Calculated properties

| compound | space group | case | theory | remark | result |
|---|---|---|---|---|---|
| non-crystalline InGaZnO4 formed by cooling at 3 kelvin per picosecond | - | O atom (neighbours Ga at 1.82 Å (which has 4 O), Ga at 1.88 Å (4 O), In at 2.22 Å (6 O); 1.54 Å from the defect) at an O vacancy with one H 4.4 Å away (charge +1; as H on metal; the missing O was bonded to 2 Ga and 1 Zn; the metals nearest to the vacant site are Ga at 1.8 Å, Ga at 2.0 Å, Zn at 2.7 Å, Zn at 2.9 Å and Zn at 3.2 Å) | r2SCAN | such values missed their lab check; a learned potential made the glass | quadrupole coupling C_Q of ¹⁷O 3.56 MHz; field-gradient asymmetry η 0.44 |
| a-GaZnO (Ga:Zn = 2:1) | - | O atom (neighbours Ga at 1.83 Å (which has 4 O), Zn at 1.93 Å (4 O), Ga at 2.10 Å (5 O)), non-defective cell, melt-quench realization 6, spectrum broadened by 1 eV, photon energies calibrated using the experimental ZnO peak | r2SCAN with half a core hole | not checked against measurements; a learned potential made the glass | peak cross-section of the O K-edge absorption (1st of 3 peaks) 0.98 Mb; peak cross-section of the O K-edge absorption (2nd of 3 peaks) 1.08 Mb; peak cross-section of the O K-edge absorption (3rd of 3 peaks) 0.58 Mb |
| WF6 on hydroxyl-covered monoclinic ZrO2 (-111) with μ1-OH, bridging OH and H2O densities of 2.3, 2.3 and 2.3 nm⁻², respectively | - | molecular adsorption, coverage 0.75 nm⁻² | r2SCAN+rVV10 | partly dissociated, with a bond stretched by over 18%; a bond of the surface opens | shortest bond from adsorbate F to surface Zr 2.14 Å; shortest bond from adsorbate W to surface O 1.93 Å; shortest hydrogen bond (O-H···F, from the surface's H to the acceptor) 2.08 Å; largest change in W-F bond length on adsorption 0.365 Å |
| O vacancy near the interface in ZrO2/SiO2/Si(001) | - | 0.1 Å into the amorphous ZrO2 from interface 3, the second interface of SiO2 with ZrO2, at a site bonded to 1 Si + 2 Zr, Fermi level at the VBM of Si, against O2 molecules | r2SCAN | one site in one model; a lower structure may be missing; not checked against measurements | formation energy (charge +2) 5.75 eV |
| pristine ruthenium (0001) substrate | - | C atom (bonded to 3 H and C; one of 8 alike) of intact adsorbed Hf(NEt2)4, areal coverage of 0.63 per square nanometer | RPBE ΔSCF on r2SCAN+rVV10 geometries | its lab check passed, but had no case like this | core-level C 1s binding energy (from the Fermi level, calibrated to one measured line) 284.67 eV |
| sinoite (Si2N2O) | - | Al(Si)-B(Si) complex, charge -1, spin 1/2, about C1 symmetry, nucleus: B with 1 O at 1.46 Å and 3 N at 1.57 to 1.62 Å, part of the defect, 1.62 Å from the atom with the most spin | HSE06 | in a test radical the isotropic part was over 25% off the all-electron value | principal ¹¹B hyperfine value (smallest in size) -10.5 MHz; principal ¹¹B hyperfine value (middle in size) -16.5 MHz; principal ¹¹B hyperfine value (largest in size) -17.8 MHz; core-polarization part of the isotropic ¹¹B hyperfine coupling 1.91 MHz |
| cation-anion co-doped m-Hf0.5Zr0.5O2 (P21/c), Y on 6.25% of cation sites, Cl on 3.12% of anion sites | - | fully relaxed, single Hf15Zr15Y2O62Cl2 SQS | HSE06 | not checked against measurements | mean optical permittivity 4.41 |
| c-BN | - | O(N)-V(B) complex, charge 0, spin 1, about C3v symmetry, nucleus: B with 4 N at 1.56 Å, 2.88 Å from the atom with the most spin, mean of 6 alike | HSE06 | - | quadrupole coupling eQVzz/h of ¹¹B -0.04 MHz; net spin on the atom (in its Voronoi cell) -0.002 electrons; net p spin on the atom (in its PAW sphere) -0.001 electrons |
| 4H-SiC | - | C(Si)-Mg(Si) complex, hexagonal and quasi-cubic Si sites, net spin 2 μB at charge 0 and 1 μB at charge -1, metastable configuration at charge -1 | HSE06 | the spin is unsure; such values missed their lab check | emission width at 0 K (electron capture at charge 0) 0.42 eV; emission width at 0 K (hole capture at charge -1) 0.31 eV |
| tetragonal SrTiO3 | I4/mcm | Na on Sr's site next to Sc on Ti's site, charge -1, spin 1/2, about C1 symmetry, nucleus: O with 2 Ti at 1.90 to 2.08 Å and 2 Sr at 2.64 to 2.67 Å, 2.6 Å from the atom with the most spin | HSE06 | this charge is never the stable one; some of the distortion may be the host's own | isotropic ¹⁷O hyperfine coupling a -16.5 MHz; axial ¹⁷O hyperfine coupling b (A∥ = a + 2b) -18.5 MHz; quadrupole coupling eQVzz/h of ¹⁷O -2.21 MHz; field-gradient asymmetry η 0.71; net spin on the atom (in its Voronoi cell) 0.110 electrons; net s spin on the atom (in its PAW sphere) 0.003 electrons |
| the gas-phase dissociative ionization e⁻ + MoO2H(iPr-amd) → Mo(O)H(iPr-amd)⁺ + O + 2 e⁻ | - | iPr-amd: N,N'-diisopropylacetamidinato | ωB97M-V//ωB97X-D3(BJ) | not checked against measurements | thermochemical threshold energy at 0 K 12.68 eV |
| amorphous Si28B6P4O75 (BPSG, 3 B : 2 P : 14 Si) | - | reaction P=O + H2 → P(H)-OH of one molecule with one P=O bond, at a representative 1.45 Å P=O bond, attack at the P of the PO₄ unit with bonds of 1.45, 1.57, 1.57 and 1.58 Å, double-bond O linked to 1 P | PBE0-D3(BJ) on r2SCAN+rVV10 geometries | the same calculation in r2SCAN+rVV10 missed its lab check on reaction energies; the glass is a bond-switching model | reaction energy (from the free gas and the empty glass, negative if favourable) 0.61 eV |
| the gas-phase oxidative addition Rh(CH2CHCH2)(CO)2 + N2H4 → Rh(CH2CHCH2)(NH2)2(CO)2 | - | - | PBE0-D3(BJ)//ωB97X-D3(BJ) | the same calculation in ωB97M-V missed its lab check on activation energies; spin-contaminated | activation enthalpy at 298 K (from separated reactants, singlet path) 191.6 kJ/mol |
| one He atom on free-standing monolayer 1H-MoS2 with a vacancy of one Mo and all its six S neighbours | - | in the van der Waals well | HSE06-D3(BJ) on r2SCAN+rVV10 geometries | - | net spin moment 6 μB; size of the largest atomic moment that opposes the main one (in its PAW sphere) 0.20 μB; size of the largest atomic moment (in its PAW sphere) 1.12 μB; computed gap between the filled and empty levels at Γ (in a periodic sheet of 74 atoms) 0.70 eV |
| gaseous LaEt2(NH2) | - | name: amidodiethyllanthanum | binary-encounter-Bethe (BEB) theory on Hartree-Fock orbitals with an ωB97M-V threshold | not checked against measurements | peak total electron-impact ionization cross section 20.3 Å²; electron energy at the peak of the ionization cross section 70 eV |
| a-InZnO (In:Zn = 5:1) | - | O atom (bonded to 4 In; 3.12 Å from the defect) at interstitial H (charge -1; as a hydroxyl; nearest metals Zn at 2.4 Å, In at 2.6 Å, In at 2.9 Å, In at 3.0 Å and In at 3.0 Å) | r2SCAN | such values missed their lab check; a learned potential made the glass; the structure isn't a minimum in HSE06; it may ionize in a larger cell; metals trap two of the electrons, and in HSE06 such forms are almost never as stable as charge +1; includes a lasting rearrangement of the glass | quadrupole coupling C_Q of ¹⁷O -1.96 MHz; field-gradient asymmetry η 0.34 |
| second transition state in the aqueous cleavage of the Si-O bond of Si(OSiH3)(OH)F-OSiH3 (a cluster model of SiO2) by two HF | - | 3 further explicit waters, etchant at 1 mol/L, its parts already together, associative path; at this point: 3 H transfers | ωB97M-V/SMD//B3LYP-D4 | - | Si-O Wiberg bond order (bond to the leaving group) 0.45; intrinsic atomic orbital charge on the central Si 1.98 e; intrinsic atomic orbital charge on the leaving O -0.90 e |
| amorphous In-Ga oxide (In:Ga = 1:1) | - | In atom (with a share of the trapped electrons; neighbours O at 2.06, 2.11 and 2.24 Å; nearest metal In at 2.79 Å; 4.55 Å from the defect) at interstitial H (charge -1; as a hydroxyl; nearest metals Ga at 2.3 Å, Ga at 2.6 Å, In at 2.6 Å, Ga at 2.7 Å and In at 2.7 Å) | LAK on r2SCAN geometries | such values missed their lab check, which had only other elements; a learned potential made the glass; metals trap two of the electrons, and in HSE06 such forms are almost never as stable as charge +1; includes a lasting rearrangement of the glass | quadrupole coupling C_Q of ¹¹⁵In 413 MHz; field-gradient asymmetry η 0.39 |
| wurtzite AlN | P63mc | Ir on Al's site, net spin 2 μB at charge 0 and 3 μB at charge -1 | DD-r2SCAN | - | transition level above valence band (0/-1) 3.55 eV; transition level below conduction band (0/-1) 3.10 eV |
| gaseous Mn(CF3)(CO)5 | - | name: pentacarbonyl(trifluoromethyl)manganese | ωB97M-V//ωB97X-D3(BJ) | - | change in the cation's energy on relaxing from the neutral's geometry -0.52 eV |
| H out-diffusion at the stepped Rh(211) surface | - | weakest-bound adatom at 9.9 H/nm² coverage (7 per cell), other adatoms staying on the surface, most stable site within 2.15 Å below the surface → most stable surface site, tunneling neglected | RPBE + harmonic transition-state theory on rescaled rev-vdW-DF2 geometries and vibrations | not checked against measurements; the saddle leads to a state with another adatom moved | log10 of the rate constant in s⁻¹ (200 °C) 10.5; log10 of the rate constant in s⁻¹ (300 °C) 10.9; log10 of the rate constant in s⁻¹ (400 °C) 11.2 |
| a-SiO2 with 4.1 surface OH sites per nm² | - | band of the antisymmetric deformation of CH3 bonded to Si (4 modes per cell) at the reacting site after the step O-H* + SiMe3(NEt2) → O-SiMe2(NEt2)* + CH4, computational cell 1.5 nm² in area | r2SCAN+rVV10 | not checked against measurements; one small patch, and a learned potential made the glass; the product may have lower forms | infrared intensity (per cell, field normal to the surface) 7.1 km/mol |
| a shorted capacitor of wurtzite Al0.86B0.14N (0001) between W(111) electrodes | - | 8 cation planes thick, ordered alloy with zigzag chains of the rarer cation, bcc W strained to fit the film, abrupt single-domain model | HSE06 band edges on the r2SCAN+rVV10 line-up | this method missed its lab check | electron barrier (interface that the polarization points away from) 3.14 eV; electron barrier (interface that the polarization points toward) 2.40 eV; hole barrier (interface that the polarization points away from) 2.69 eV; hole barrier (interface that the polarization points toward) 3.43 eV |
| C-type (bixbyite) Y2O3(111) without adsorbates | - | surface O atom (bonded to H and 3 Y; 0.2 Å above the adsorbate-free surface's top heavy atom) beside reacted HCl (split into Cl (on Y) and H (on O)), areal coverage of 0.52 per square nanometer | PBEsol ΔSCF on r2SCAN+rVV10 geometries | its lab check passed, but had no case like this; other products may be lower | core-level O 1s binding energy (from the vacuum level of the adsorbate-free surface, calibrated to one measured line) 536.50 eV; core-level O 1s binding-energy shift (relative to the substrate's own line) 2.45 eV |